- Hf0.5Zr0.5O2 (polar orthorhombic Pca2₁) doped with Sb on 6.25% of the cation sublattice and charge-balanced by vacancies on 1.56% of O sites, stress-free, one quasi-random Hf15Zr15Sb2O63 cell, single domain, axis 1 the long one and 3 along the polarization as counted from fluorite: r2SCAN+rVV10 (remark: not checked against measurements) piezoelectric tensor component e33 -1.31 C/m2, piezoelectric tensor component e31 -1.57 C/m2, piezoelectric tensor component e32 -1.48 C/m2, piezoelectric tensor component e15 -0.28 C/m2, piezoelectric tensor component e24 0.65 C/m2
- polar orthorhombic (Pca21) HfO2 with Y on 6.25% of the cation sites and compensating vacancies on 1.56% of the O sites, (111) film at +1% biaxial strain, one quasi-random Hf30Y2O63 cell, single domain, axis 1 the long one and 3 along the polarization as counted from fluorite: r2SCAN+rVV10 (remark: not checked against measurements) piezoelectric tensor component e33 -1.24 C/m2, piezoelectric tensor component e31 -1.68 C/m2, piezoelectric tensor component e32 -1.44 C/m2, piezoelectric tensor component e15 -0.26 C/m2, piezoelectric tensor component e24 0.60 C/m2
- 50% Zr-substituted polar orthorhombic HfO2 (Pca21) with layer-by-layer dopant filling of adjacent cation planes normal to b, stress-free, Hf16Zr16O64 cell, single domain, axis 1 the long one and 3 along the polarization as counted from fluorite: r2SCAN+rVV10 (remark: not checked against measurements) piezoelectric tensor component e33 -1.53 C/m2, piezoelectric tensor component e31 -1.60 C/m2, piezoelectric tensor component e32 -1.65 C/m2, piezoelectric tensor component e15 -0.24 C/m2, piezoelectric tensor component e24 0.68 C/m2
- wurtzite-type GaN with dysprosium substituted on 33.3% of the cation sites, stress-free, one quasi-random Ga32Dy16N48 cell, single domain: r2SCAN+rVV10 (remark: not checked against measurements) piezoelectric tensor component e33 1.71 C/m2, piezoelectric tensor component e31 -0.65 C/m2, piezoelectric tensor component e15 -0.35 C/m2, e31,f -1.57 C/m2